DFT results

SnZrCo2 in P63/mmc was studied in r²SCAN, where its DOS(E_F) equals 0.48 per eV per atom.